Calculated properties

With r2SCAN+rVV10, we obtain for cubic GeTe(100) on top of cubic Ba2MgWO6(100) an ideal work of separation (W_sep) of 0.96 J m-2, a minimum interfacial distance of 1.93 Å and a dipole-induced potential shift at the interface of 2.78 eV.
Calculations on Pnma SrCaSn(100) on P42/mnm ZnSb2O6(101) with r2SCAN+rVV10 yield an ideal work of separation (W_sep) of 2.57 J m-2, a minimum interfacial distance of 2.06 Å and a dipole-induced potential shift at the interface of -3.53 eV.
Calculations on rhombohedral RbSmSe2(0001) on top of hexagonal BN(0001) with r2SCAN+rVV10 yield an ideal work of separation (W_sep) of 0.18 J m-2, a minimum interfacial distance of 3.32 Å and a dipole-induced potential shift at the interface of -0.06 eV.
With r2SCAN+rVV10, we obtain for Ir(111) on GeO2(0001) (quartz structure) (remark: this method failed a lab check: a work of adhesion's change between two substrates) a separation work of 0.45 J m-2, a min(W_sep, 2γ_metal) of 0.45 J m-2 and a contact angle θ of 148 deg.
Calculations on Pnma Sb2Se3(101) on P4/nmm PbClF(001) with r2SCAN+rVV10 yield an ideal work of separation (W_sep) of 0.24 J m-2, a minimum interfacial distance of 3.29 Å and a dipole-induced potential shift at the interface of -0.26 eV.
With r2SCAN+rVV10, we obtain for hexagonal TaB2(0001) on top of rhombohedral Al2O3(0001) (remark: this method failed a lab check: work of separation) an ideal work of separation (W_sep) of 1.45 J m-2.
Calculations on a Pt3Sn(111)/PtCoO2(01−12) stack with r2SCAN+rVV10 yield a separation work of 1.90 J m-2, a min(W_sep, 2γ_metal) of 1.90 J m-2 and an interface spacing of 2.01 Å.
Calculations on rutile RuO2(110) on top of orthorhombic BaTiO3(100) with r2SCAN+rVV10 (remark: this method failed a lab check: work of separation) yield an ideal work of separation (W_sep) of 1.71 J m-2.
Calculations on cubic TiN(100) on top of orthorhombic PbCl2(100) with r2SCAN+rVV10 (remark: this method failed a lab check: work of separation) yield an ideal work of separation (W_sep) of 0.66 J m-2.
Calculations on hexagonal Co(10-10) on top of tetragonal PaAs2(001) with r2SCAN+rVV10 yield an ideal work of separation (W_sep) of 2.82 J m-2, a minimum interfacial distance of 2.30 Å and a contact potential difference (CPD) of 0.21 eV.
With r2SCAN+rVV10, we obtain for P-4m2 AlInP2(100) [zincblende (110)] on Pa-3 RuSe2(100) an ideal work of separation (W_sep) of 1.26 J m-2, a minimum interfacial distance of 2.42 Å and a dipole-induced potential shift at the interface of 0.26 eV.
With r2SCAN+rVV10, we obtain for Al(001) on YB6(111) (calcium hexaboride structure) a separation work of 1.68 J m-2, a min(W_sep, 2γ_metal) of 1.68 J m-2, a contact angle θ of 66 deg and an interface spacing of 1.77 Å.
Calculations on zircon-type GdVO4(100) on top of cubic InSb(110) with r2SCAN+rVV10 yield an ideal work of separation (W_sep) of 0.62 J m-2, a minimum interfacial distance of 2.28 Å and a dipole-induced potential shift at the interface of -0.07 eV.
Calculations on a Li(110)/MoB(112) stack with r2SCAN+rVV10 yield a separation work of 2.33 J m-2, a min(W_sep, 2γ_metal) of 1.10 J m-2, a contact angle θ of 0 deg and an interface spacing of 1.80 Å.
With r2SCAN+rVV10, we obtain for Fm-3m CoSi2(110) on I4/mmm Hf3Te2(001) an ideal work of separation (W_sep) of 0.71 J m-2, a minimum interfacial distance of 2.64 Å and a contact potential difference (CPD) of 0.87 eV.
Calculations on P63/mmc Ti2GaN(0001) on P6/mmm SrAg5(0001) with r2SCAN+rVV10 yield an ideal work of separation (W_sep) of 3.22 J m-2, a minimum interfacial distance of 2.84 Å and a contact potential difference (CPD) of 0.78 eV.
Calculations on hexagonal Cr2AlC(0001) on top of cubic ScSe(100) with r2SCAN+rVV10 yield an ideal work of separation (W_sep) of 2.54 J m-2, a minimum interfacial distance of 2.44 Å and a contact potential difference (CPD) of 1.62 eV.
Calculations on Immm Nb3B4(001) on Fm-3m TiC(100) with r2SCAN+rVV10 yield an ideal work of separation (W_sep) of 3.51 J m-2, a minimum interfacial distance of 1.68 Å and a contact potential difference (CPD) of -0.54 eV.
With r2SCAN+rVV10, we obtain for a NiAl(110)/baddeleyite-structured ZrO2(−111) stack (remark: this method failed a lab check: a work of adhesion's change between two substrates) a separation work of 1.02 J m-2, a min(W_sep, 2γ_metal) of 1.02 J m-2 and a contact angle θ of 119 deg.
Calculations on tetragonal MgSiAs2(101) on top of tetragonal AgInS2(101), fit 2 with r2SCAN+rVV10 yield an ideal work of adhesion of 1.23 J m-2, a minimum distance across the interface of 2.12 Å and a dipole-induced energy shift at the interface of -1.40 eV.
With r2SCAN+rVV10, we obtain for tetragonal WSi2(101) on top of orthorhombic Al4CO4(010) (remark: this method failed a lab check: work of separation) an ideal work of separation (W_sep) of 1.15 J m-2.
Calculations on rhombohedral BaTiO3(11-20) on top of orthorhombic SnS(100) with r2SCAN+rVV10 yield an ideal work of separation (W_sep) of 0.49 J m-2, a minimum interfacial distance of 2.37 Å and a dipole-induced potential shift at the interface of -0.55 eV.
With r2SCAN+rVV10, we obtain for rhombohedral Ba2NF(10-14) on top of L-Mg2NF(001) an ideal work of separation (W_sep) of 1.33 J m-2, a minimum interfacial distance of 2.05 Å and a dipole-induced potential shift at the interface of -1.19 eV.
With r2SCAN+rVV10, we obtain for cubic PtAl(111) on top of AlB2-type YSi2(11-20) an ideal work of separation (W_sep) of 3.13 J m-2, a minimum interfacial distance of 2.32 Å and a contact potential difference (CPD) of 0.87 eV.